Calculated properties

DFT (r2SCAN) run on LaRhGe (space group P2₁/c) finished: stiffness coefficient c11 = 114 GPa, stiffness coefficient c12 = 52.6 GPa, stiffness coefficient c13 = 64.7 GPa, stiffness coefficient c22 = 109 GPa, stiffness coefficient c23 = 75.6 GPa, stiffness coefficient c33 = 114 GPa
DFT (r2SCAN) run on BaSn (space group Cmcm) finished: stiffness coefficient c44 = 12.3 GPa, stiffness coefficient c55 = 32.8 GPa, stiffness coefficient c66 = 12.8 GPa